Calculated properties

We ran PBEsol on rescaled r2SCAN geometries on O_i diffusion in Ti2AlC [P63/mmc] (remark: not checked against measurements; reaching this path from the most stable site may cost more) and found that its classical energy barrier to three-dimensional migration (no ZPE) is 4.43 eV and its energy barrier to diffusion in 3D with zero-point vibrational energy from r2SCAN is 4.44 eV.

We ran RPBE ΔSCF on r2SCAN+rVV10 geometries on a C atom (bonded to H and 2 C, and to Rh of the surface; one of 4 alike) of intact adsorbed benzotriazole on pristine Rh(111) (coverage 1.01 × 10¹⁴ cm⁻²) (remark: its lab check passed, but had no case like this) and found that its C 1s binding energy (referenced to the Fermi level, calibrated to one measured line) is 284.37 eV.

We ran rev-vdW-DF2//r2SCAN+rVV10 on the reaction Mg(C5H5)2(g) → MgC5H5* + C5H5* (dissociative adsorption; MgC5H5 goes to the P atom and C5H5 to the Ga atom) at two bonded surface atoms (bare Ga and bare P) on unpassivated clean GaP(110) surface (1.25 nm² surface cell) (remark: r2SCAN+rVV10 missed its lab check on barriers; the saddle covers only part of the step) and found that its energy barrier measured from the adsorbed state is 1.11 eV, its TS energy vs. separated reactants is 0.05 eV, its reverse barrier is 0.61 eV and its overall energy barrier (largest rise from any state to a later one) is 1.11 eV.

When Ti(C2H4)Cl3 on Al-terminated γ-TiAl(110) is calculated with r2SCAN+rVV10//rev-vdW-DF2 (remark: the same calculation in rev-vdW-DF2 missed its lab check; the slab's lower magnetic state isn't used), the formation energy referenced to solid Ti and gas-phase CH4, HCl and H2 is -4.12 eV.